First-principles data

hybrid DFT (HSE06) predicts that tetragonal CdZnSnSe₄ [I-4] has an average electron effective mass of 0.16 m₀.
PET-OMat-S (machine-learned potential) predicts that tetragonal Li₃BiO₄ [I-42m] has a lowest Γ-point phonon frequency excluding acoustic modes (imaginary reported as negative) of 192.2 1/cm.
PET-OMat-S (machine-learned potential) gives IrCo3Ni [Imm2] (-2% biaxial strain in the (010) plane) an energy relative to the unstrained structure of 7.766 meV/atom and a mean biaxial stress (tension positive) of -5.585 GPa.
DFT (PBEsol) gives hexagonal AlPO₄ [P6₄22] ((0001) plane strained biaxially by -2%) an average electron effective mass of 0.54 m₀.